First-principles data

According to HSE06-D3(BJ)//r²SCAN+rVV10, the reaction C2H5* → C2H5(g) (desorption of a radical) at a surface Ga atom on otherwise clean GaSb(110) surface (nothing adsorbed on one neighboring Sb, simulation cell of 1.58 nm²) (remark: not checked against measurements; its electronic state is in doubt) has a desorption energy of 1.30 eV.